Calculated properties

the gas-phase abstraction TiF4 + CH3 → TiF3 + CH3F / transition-state theory with Eckart tunneling on CCSD(T)//ωB97X-D3(BJ) (remark: not checked against measurements; its basis overbinds saddles with such heavy atoms, so the barrier is probably too low) / log10 of the high-pressure-limit rate constant (cm³ molecule⁻¹ s⁻¹) at 100 °C -32.6 / log10 of the high-pressure-limit rate constant (cm³ molecule⁻¹ s⁻¹) at 200 °C -28.3 / log10 of the high-pressure-limit rate constant (cm³ molecule⁻¹ s⁻¹) at 300 °C -25.5 / log10 of the high-pressure-limit rate constant (cm³ molecule⁻¹ s⁻¹) at 400 °C -23.4
gas-phase ligand-exchange reaction SiH2Cl2 + BH3 → SiH3Cl + BH2Cl / transition-state theory with Eckart tunneling on CCSD(T)//ωB97X-D3(BJ) (remark: not checked against measurements) / log10 of the high-pressure-limit rate constant (cm³ molecule⁻¹ s⁻¹) at 100 °C -21.5 / log10 of the high-pressure-limit rate constant (cm³ molecule⁻¹ s⁻¹) at 200 °C -19.8 / log10 of the high-pressure-limit rate constant (cm³ molecule⁻¹ s⁻¹) at 300 °C -18.7 / log10 of the high-pressure-limit rate constant (cm³ molecule⁻¹ s⁻¹) at 400 °C -17.8
oxidative addition reaction Ir(CH2CHCH2)(CO)3 + H2O → IrH(CH2CHCH2)(OH)(CO)3 in the gas phase / transition-state theory with Eckart tunneling on ωB97M-V//ωB97X-D3(BJ) (remark: this method missed its lab check on rates; may be far slower at low pressure) / log10 of the high-pressure-limit rate constant (cm³ molecule⁻¹ s⁻¹) at 100 °C -39.1 / log10 of the high-pressure-limit rate constant (cm³ molecule⁻¹ s⁻¹) at 200 °C -33.7 / log10 of the high-pressure-limit rate constant (cm³ molecule⁻¹ s⁻¹) at 300 °C -30.1 / log10 of the high-pressure-limit rate constant (cm³ molecule⁻¹ s⁻¹) at 400 °C -27.6
the gas-phase abstraction SiH3N(CH3)2 + OH → SiH2N(CH3)2 + H2O / transition-state theory with Eckart tunneling on PW6B95-D3(BJ)//ωB97X-D3(BJ) (remark: overstated, as the saddle lies below the reactants) / log10 of the high-pressure-limit rate constant (cm³ molecule⁻¹ s⁻¹) at 100 °C -11.0 / log10 of the high-pressure-limit rate constant (cm³ molecule⁻¹ s⁻¹) at 200 °C -11.3 / log10 of the high-pressure-limit rate constant (cm³ molecule⁻¹ s⁻¹) at 300 °C -11.5 / log10 of the high-pressure-limit rate constant (cm³ molecule⁻¹ s⁻¹) at 400 °C -11.6